Computed values

Ba₂Bi₄PdPt (Amm2); r2SCAN+rVV10; interband contribution to ε2 at 3 eV 10; interband contribution to ε2 at 5 eV 7.7
Li2NpSnCl8 (P-1); r2SCAN+U; principal EFG component Vzz at the Li site 0.075 ×10²¹ V/m²; ηQ(Li) 0.21; Li quadrupolar coupling constant CQ (absolute value) 0.073 MHz; highest NQR transition frequency for Li 0.037 MHz; principal EFG component Vzz at the Sn site -9.25 ×10²¹ V/m²; ηQ(Sn) 0.75
Pt₃O₄ (platinum(II,IV) oxide) (Pm3̄n); r2SCAN; mean net atomic charge of Pt from Bader analysis 1.18 e; mean net atomic charge of O from Bader analysis -0.89 e
Ag₂BeS₄Si (I4̄); r2SCAN; dE_g/dP 51.1 meV/GPa; computed change in band gap per unit volumetric strain -3.79 eV; computed volume deformation potential of the minimum direct band gap -3.57 eV; incompressibility K 74.1 GPa
1T-zirconium disulfide (P3̄m1); r2SCAN+rVV10; principal EFG component Vzz at the Zr site -0.56 ×10²¹ V/m²; ηQ(Zr) 0.00; Zr quadrupolar coupling constant CQ (absolute value) 2.39 MHz; highest NQR transition frequency for Zr 0.716 MHz; principal EFG component Vzz at the S site -0.088 ×10²¹ V/m²; ηQ(S) 0.00
F₂MnN₂ (C2/m); r2SCAN+rVV10; average electron effective mass 2.90 m_0
NSb₃Zr₅ (P6₃/mcm); r2SCAN; N 2p PDOS per atom integrated over occupied states 4.1; EF-referenced center of mass of the occupied N 2p partial DOS -4.77 eV
Ir₈La₄P₇ (P2₁/m), Ir-193 Moessbauer spectrometry; r2SCAN; ⟨δ⟩ relative to Ir metal -0.32 mm/s
N₆Sr₅V₂ (C2/c); r2SCAN; principal EFG component Vzz at the V site -5.12 ×10²¹ V/m²; ηQ(V) 0.22; V quadrupolar coupling constant CQ (absolute value) 6.44 MHz; highest NQR transition frequency for V 1.37 MHz
In₉Ni₂Sr (P6/mmm); r2SCAN; plasma frequency ωp 4.25 eV; root-mean-square Fermi velocity 6.48 ×10⁵ m/s; figure of merit ρ0λ 19.1 ×10⁻¹⁶ Ω m²; lowest Drude plasma frequency 4.19 eV; largest principal plasma frequency 4.37 eV; ρ × λ (best axis) 18.0 ×10⁻¹⁶ Ω m²
MnPtZn (P-62m); r2SCAN; magnetic moment per atom 0.00 μB/atom
BaCaGa₂Si₂ (P6₃/mmc); r2SCAN; ρλ along the worst axis 30.0 ×10⁻¹⁶ Ω m²
Li₄O₆TcTi (C2); r2SCAN; average volume per atom 9.0 A^3/atom
CaCr₂P₂ (I4/mmm); r2SCAN; average volume per atom 17.3 A^3/atom
MgRuTh₂Tl (P2₁/m); r2SCAN; Ru quadrupolar coupling constant CQ (absolute value) 202 MHz; highest NQR transition frequency for Ru 59.4 MHz; principal EFG component Vzz at the Tl site 24.6 ×10²¹ V/m²; ηQ(Tl) 0.33
AlZn₃ (Pmmm); r2SCAN; width of the hyperbolic frequency range 0.00 eV; interband ε2 averaged over 800–2500 nm 32
CsO₁₈P₅Ta₂ (P1̄); r2SCAN; heat of formation -2.58 eV per atom
Pd5Au2Sn (I4/mmm); r2SCAN; unscreened Drude plasma energy 3.43 eV; minimum principal-axis bare plasma energy ħω_p,min 3.30 eV; plasmonic quality factor −ε1/ε2 at 633 nm 0.55; solar absorptance αs (opaque) 33 %; T_vis of a 10 nm film 24 %; width of the hyperbolic frequency range 0.00 eV
Fe₇H₄O₂₄P₆ (P1̄); HSE06; maximum magnitude of the atomic-sphere moment μ(Fe) 3.54 μB
BiCu₂GaSe₄ (I4̄2m); r2SCAN+rVV10; dE_g/dP -23.6 meV/GPa; computed change in band gap per unit volumetric strain 1.50 eV; computed volume deformation potential of the minimum direct band gap 0.92 eV; incompressibility K 63.3 GPa
OsSeS (P21/c); r2SCAN; nearest-neighbour bond length d(Os–S) 2.35 Å; nearest-neighbour bond length d(Os–Se) 2.45 Å
CuFeMnO₄ (P4₁22); HSE06; maximum magnitude of the atomic-sphere moment μ(Fe) 4.00 μB; maximum magnitude of the atomic-sphere moment μ(Mn) 2.92 μB; maximum magnitude of the atomic-sphere moment μ(O) 0.24 μB; maximum magnitude of the atomic-sphere moment μ(Cu) 0.22 μB
AlCa₂Ni₄Sn₃ (P4̄m2); r2SCAN; nearest-neighbour bond length d(Ni–Al) 2.51 Å; nearest-neighbour bond length d(Ni–Sn) 2.51 Å; nearest-neighbour bond length d(Ca–Sn) 3.26 Å
theta-Al2O3 (C2/m); r2SCAN shifted to the HSE06 gap; absorption threshold for vertical transitions at α = 1 μm⁻¹ 6.94 eV; computed offset of the absorption onset above the band gap 0.37 eV; absorption threshold for vertical transitions at α = 10 μm⁻¹ 7.83 eV; α at 589 nm (direct transitions only) 0.00 per μm; ideal solar cell efficiency for a 0.5 μm thick absorber with direct absorption only 0.0 %
Cs₃F₉Rb₂V (P1̄); r2SCAN+U; heat of formation -3.03 eV per atom
AuNi₂Sn (Pmmn), Sn-119 Moessbauer spectrometry; r2SCAN; δ(Sn) relative to CaSnO₃ or SnO₂ 1.42 mm/s; electric quadrupole splitting at the tin nucleus -0.12 mm/s; principal EFG component Vzz at the Sn site 1.37 ×10²¹ V/m²; ηQ(Sn) 0.40
Sc3CSbN (P-3m1); r2SCAN; interband contribution to ε2 at 0.5 eV 23; interband contribution to ε2 at 0.75 eV 29; interband contribution to ε2 at 1 eV 33; interband contribution to ε2 at 1.25 eV 27; interband contribution to ε2 at 1.5 eV 16; interband contribution to ε2 at 2 eV 14
La8As4PS3 (R-3m); r2SCAN+rVV10; unscreened Drude plasma energy 3.87 eV; lowest plasmon excitation energy 1.30 eV; width of the transparency window above the plasmon 0.40 eV; solar absorptance αs (opaque) 62 %; T_vis of a 10 nm film 56 %; width of the hyperbolic frequency range 0.00 eV
Ce2MnO4 (Fd-3m); r2SCAN+U; heat of formation -3.06 eV per atom
AuIrNiZn₃Zr₃ (P6̄); r2SCAN; ρλ along the worst axis 28.9 ×10⁻¹⁶ Ω m²
YZr2Ir2In3 (Amm2); r2SCAN; mean net atomic charge of Y from Bader analysis 1.62 e; mean net atomic charge of Zr from Bader analysis 1.61 e; mean net atomic charge of Ir from Bader analysis -1.89 e; mean net atomic charge of In from Bader analysis -0.36 e
CdCsGdS₃ (Cmcm); r2SCAN+rVV10; maximum spin moment within an atomic sphere 6.96 μB; min E(other magnetic orders) − min E(altermagnetic orders) -1.6 meV per magnetic atom